Computed values

r2SCAN meta-GGA gives an O atom (bonded to 1 In, 1 Ga and 1 Zn; 3.12 Å from the defect) at interstitial H (charge -1; as H on metal; nearest metals Zn at 1.7 Å, In at 2.0 Å, In at 2.6 Å, Zn at 3.0 Å and Ga at 3.1 Å) in amorphous In-Ga-Zn-O (In:Ga:Zn = 1:2:1) (remark: such values missed their lab check; a learned potential made the glass; usually not the lowest form at this charge) a ¹⁷O C_Q of 3.79 MHz and a η (EFG) of 0.57.

ωB97M-V//r²SCAN+rVV10 gives SiH<sub>2</sub>Cl<sub>2</sub> adsorbate on a bare β-Ga<sub>2</sub>O<sub>3</sub>(010) slab (coverage 0.73 per nm², intact) (remark: not checked against measurements; the surface is metastable, as it has a lower form; at best metastable, as a reacted form is lower in r2SCAN+rVV10) an adsorbate binding energy E<sub>b</sub> (more negative = stronger binding) of -2.17 eV.

harmonic transition-state theory on optB88-vdW//rev-vdW-DF2 predicts that HF* → F* + H* on Mo(111) (remark: the same calculation in rev-vdW-DF2 missed its lab check on barriers) has a log10 k<sub>f</sub>(200 °C) in s⁻¹ of 13.0, a log10 k<sub>f</sub>(300 °C) in s⁻¹ of 12.9, a log10 k<sub>f</sub>(400 °C) in s⁻¹ of 12.9, a log10 of the reverse rate coefficient in s⁻¹ per surface site at 300 °C, for unit coverages of the reacting species of -1.2 and a log10 of the fraction of gas-phase collisions with the surface that lead to reaction at 300 °C of 0.0.

r2SCAN meta-GGA predicts that a Si vacancy with added 3 H near the interface of SiO2 on the polar faces of 4H-SiC (3.2 Å into the 4H-SiC from interface 1, the Si face, (0001), of 4H-SiC against SiO2) (remark: one site in one model; this method missed its lab check) has a carbon-hydrogen bond length, charge state -1 of 1.085 Å, an ω<sub>e</sub> of the C-H stretch, charge state -1 of 3128 1/cm, an anharmonic ν(C-H), q = -1 of 2998 1/cm, a harmonic ω(C-D) at charge state -1 of 2296 1/cm and a ν<sub>anh</sub>(C-D), charge -1 of 2226 1/cm.

r²SCAN ΔSCF on r²SCAN+rVV10 geometries predicts that OH/Si(111) (1 ML, atop) (remark: an idealized termination) has a binding energy E<sub>b</sub> of the 2p3/2 level of interior silicon approximately 5 Å deep (with respect to the vacuum level, aligned to one measured peak) of 103.62 eV.

scalar-relativistic MP2 gives an isolated neutral V–In atom pair (lowest electronic state found, relative to the separate atoms) (remark: not checked against measurements) an interaction potential at an internuclear distance of 1.3 Å of 44.30 eV, an interaction potential at an internuclear distance of 1.4 Å of 29.22 eV, an interaction potential at an internuclear distance of 1.5 Å of 20.13 eV, an interaction potential at an internuclear distance of 1.8 Å of 5.418 eV, an interaction potential at an internuclear distance of 2 Å of 1.811 eV and an interaction potential at an internuclear distance of 2.2 Å of 0.268 eV.

PBEsol + Boltzmann transport with a constant relaxation time predicts that In<sub>3</sub>Cs<sub>2</sub> in I4/mmm (r2SCAN structure) (remark: the same calculation in r2SCAN missed its lab check on Hall coefficients for a constant mean free path; its Fermi surface is small, so slight doping could change this greatly; it has a gap, or nearly one, in some functional, so may be no metal; the mean Hall coefficient's sign depends on the scattering that is assumed; may not be converged; so anisotropic that a polycrystal's value can lie far from the mean) has an ordinary low-field Hall coefficient R<sub>H</sub> for B ∥ a at 295 K (negative for electrons) of -36.8 ×10⁻¹⁰ m³/C, a R<sub>H</sub> (ordinary, B → 0, B ∥ c, T = 295 K, negative if electron-like) of -185 ×10⁻¹⁰ m³/C and a direction-averaged initial slope dρ_H/dB of the ordinary Hall resistivity at 295 K (negative if electron-like) of -86.3 ×10⁻¹⁰ m³/C.

optB88-vdW//rev-vdW-DF2 gives an adlayer of Cp on Hf/N-terminated HfN(100) (1.54 nm² cell) (remark: not checked against measurements; the program warned about an electronic state) an average formation energy per adsorbed species at 3.2 per square nanometre, relative to CH<sub>4</sub> and H<sub>2</sub> in the gas phase of 4.12 eV, an average formation energy per adsorbed species at 3.9 per square nanometre, relative to CH<sub>4</sub> and H<sub>2</sub> in the gas phase of 4.41 eV and an average formation energy per adsorbed species at 4.5 per square nanometre, relative to CH<sub>4</sub> and H<sub>2</sub> in the gas phase of 4.60 eV.

scalar-relativistic MP2 gives an isolated neutral Li–Zr atom pair (lowest electronic state found, head-on collision, by centre-of-mass energy) (remark: not checked against measurements) a distance of closest approach at 1000 eV of 0.3106 Å and a distance of closest approach at 3000 eV of 0.1783 Å.

r2SCAN meta-GGA gives off-center W on Si's site in ZrSi2 in Cmcm (the 4c Si site whose nearest neighbor is Si at 2.39 Å) a relaxation volume in a 216-site supercell of 6.3 Å3, a separation between the defect atom and its nearest Si neighbour of 2.63 Å, a distance of the W defect atom from the centre of its site of 0.79 Å and a Bader charge on the W point-defect atom of -0.23 e.

HSE06 on r²SCAN+rVV10 geometries predicts that Pca2₁ Hf<sub>0.5</sub>Zr<sub>0.5</sub>O<sub>2</sub> with 6.25% Y on cation sites and 3.12% F on anion sites (stress-free, one quasi-random Hf15Zr15Y2O62F2 cell, uniform polarization reversal with oxygen crossing the cation planes, through Pbcm) has a calculated energy band gap (at the transition state) of 5.70 eV.

ωB97M-V/SMD//B3LYP-D4 predicts that the aqueous oxidation of the Si-Si bond of SiH2(OH)-SiH(SiH3)2 (a cluster model of silicon) by peracetic acid (3 further explicit waters, etchant at 1 mol/L, multistep oxidation) (remark: this method missed its lab check) has a relative Gibbs energy of the pre-reactive complex (25 °C, separated reactants as zero) of 23.2 kJ/mol, a Gibbs free energy at 25 °C of adduct intermediate Int1 referenced to the infinitely separated reactants of 68.5 kJ/mol, a Gibbs energy ΔG of the 2nd intermediate (addition complex) relative to the infinitely separated reactants at 25 °C of 30.8 kJ/mol, a Gibbs energy of the third transition state relative to the separated reactants (Si-O forms, Si-Si breaks, O-O breaks and 2 H transfers, 25 °C) of 80.7 kJ/mol and a G<sub>rel</sub> of the product complex (25 °C, reference: infinitely separated reactants) of -497.2 kJ/mol.

r²SCAN+rVV10 predicts that the band of the antisymmetric C-H stretch of CH3 bonded to N (the higher in wavenumber of 2 such; 6 modes per cell) at the reacting site after the step O-H* + SiMe2(NMe2)2 → O-SiMe(NMe2)2* + CH4 on α-cristobalite SiO<sub>2</sub>(101) slab bearing 4.9 single silanols (≡Si-OH) per square nanometer of surface (1.6 nm² cell) (remark: such values missed their lab check in r2SCAN+rVV10; the product may have lower forms) has a lower end of the band's harmonic frequency range of 3037 1/cm, a highest harmonic frequency in the band of 3120 1/cm, a harmonic vibrational wavenumber for light polarised along the surface normal of 3059 1/cm and a band position (harmonic, electric vector parallel to the surface) of 3065 1/cm.

r²SCAN+rVV10 gives hexagonal wurtzite AlN containing yttrium on 25% of cation sites, arranged as whole columns along [0001] (stress-free, Al36Y12N48 cell, uniform polarization reversal through the layered hexagonal structure) (remark: not checked against measurements) a ferroelectric switching energy barrier of 310.0 meV per formula unit and a ΔE(reversed − initial), same dopant site occupancy of 0.0 meV per formula unit.

LAK on r²SCAN geometries predicts that a Zn atom (bonded to 4 O at 1.93 to 2.14 Å) in amorphous Ga-Zn mixed oxide with a molar Ga-to-Zn ratio of 1:5 (defect-free, quenched sample 2) (remark: such values missed their lab check; a learned potential made the glass) has a ⁶⁷Zn NMR quadrupolar coupling parameter C_Q of -21.1 MHz.

LC-ωPBE-D3(BJ)/SMD//B3LYP-D4 with no outer waters predicts that the aqueous conversion of [Mn(NH2OH)(H2O)5]²⁺ (octahedral, sextet, ligand bound by 1 O on N, protonated at amine N) to [Mn(NH2OH)(H2O)5]²⁺ (octahedral, sextet, ligand bound by 1 O on NH, protonated at coordinated O on N) (ligand, in any protonation state: hydroxylamine) (remark: not checked against measurements) has a standard Gibbs energy difference (products − reactants) at 25 °C of 12.3 kJ/mol.